rev-vdW-DF2 run on Ti in place of one Mo atom 2.4 Å below the Si-terminated hexagonal MoSi2(10-11) surface finished: shortest Ti–Mo distance = 3.10 Å